Simulation summary

1. RhFe₃ (Pm3̄m): PET-OMat-S (machine-learned potential) (remark: not the ground state) formation enthalpy 0.1 eV/atom
2. Hf10ZnCd (I4/mmm): DFT (PBEsol) formation enthalpy 0.0 eV/atom
3. Pd₃PtNb₂ (Pmm2): HSE06 hybrid DFT formation enthalpy -0.6 eV/atom
4. KRb₂CsF₄ (Imm2): SG4 (remark: doubtful: it includes the strain energy of another functional's geometry) formation enthalpy -2.5 eV/atom
5. Ga₃InP₂Sb₂ (P3m1): DFT (PBEsol) formation enthalpy -0.2 eV/atom
6. RhIrMo₂ (Pmm2): AM05 formation enthalpy -0.3 eV/atom
7. AgNaGe₂H₆ (Pm): r2SCAN meta-GGA formation enthalpy 0.1 eV/atom
8. Co4PtNi (P6/mmm): r2SCAN meta-GGA formation enthalpy -0.1 eV/atom